| Formula | Symmetry | Case | Functional | Result |
|---|---|---|---|---|
| ordered Ga0.5Al0.5Sb | #10 | - | DFT (r2SCAN) | softest optical mode frequency at q = 0 (negative if unstable) 39.87 1/cm; lattice thermal conductivity at room temperature, averaged over x, y and z 21.01 W/(m K); average κ_L at room temperature (isotopically pure) 21.37 W/(m K) |
| Rh2PdZn3 | #123 | under 12 GPa pressure | hybrid DFT (HSE06) | softest optical mode frequency at q = 0 (negative if unstable) 116.0 1/cm |